Calculated properties

AuSn4 [Ccce], (110) surface, 11.4 Å film
functional: LDA
remark: doubtful
average DOS within approximately ±0.2 eV of the Fermi level: 0.447 states/eV per atom

MnPBr [Pca2_1], (100) face, 11.7 Å film
functional: LDA
remark: not the ground state
E_vac − EF: 6.17 eV

Mo2Se3Te [P3m1], neutral antisite Se on the Te sublattice (Se_Te), 24-atom cell, from the pure elements
functional: rev-vdW-DF2
energy of formation: -0.79 eV

Co9S8 [Fm-3m], Ga substituting for Co (6-fold site), 1 in 18
functional: r2SCAN
unit cell dimension a: 9.846 angstrom
average distance from the dopant site to its 6 nearest neighbors: 2.471 angstrom
relative change in volume per atom: 4.019 %

Fe [Fm-3m], (111) face, 5.9 Å film
functional: PBEsol
remark: doubtful
average DOS within approximately ±0.2 eV of the Fermi level: 1.640 states/eV per atom

β-Ge3N4
functional: LDA
enthalpy of formation: -0.47 eV per atom
experiment: Ge3N4 (phase not stated): formation enthalpy -65.3 kJ/mol, or -0.0967 eV/atom (298 K)

ZnGeO3 ilmenite
functional: PBE
orientationally averaged electronic relative permittivity εr,∞: 4.494
long-wavelength index of refraction (isotropic average): 2.120
extraordinary minus ordinary refractive index: -0.043

sodium tin phosphide (NaSnP) [P6_3mc], (11-20) face, 5.8 Å film
functional: LDA
mean NN distance: 2.600 angstrom
film thickness (nucleus to nucleus): 4.280 angstrom
shortest interatomic contact: 2.434 angstrom

zincblende AlN, (110) face, 9.3 Å film
functional: PBE
mean NN distance: 1.856 angstrom
film thickness (nucleus to nucleus): 7.758 angstrom
shortest interatomic contact: 1.794 angstrom

potassium sodium chloride (K4NaCl5) [Immm], neutral missing K atom (V_K) (site 2 of 2), 30-atom cell
functional: PBEsol
total spin magnetic moment of the cell: 0.953 μ_B
maximum spin magnetic moment on a single atom: 0.075 μ_B

beta-Sn-type InSb, (100) face, 14.9 Å film
functional: revPBE
Fermi-level density of states: 0.529 states/eV per atom

cadmium mercury zinc sulfide (CdHgZn2S4) [P3m1], Mn at the Zn position (Mn_Zn) (site 2 of 2), 1 in 8
functional: r2SCAN+rVV10
total spin magnetic moment of the cell: 5 μ_B
maximum spin magnetic moment on a single atom: 4.210 μ_B